DFT results

We ran r2SCAN+rVV10 on SbAsS₃ in Pnma and found that its Bader partial charge averaged over Sb sites is 1.28 e, its Bader partial charge averaged over As sites is 0.92 e and its Bader partial charge averaged over S sites is -0.73 e.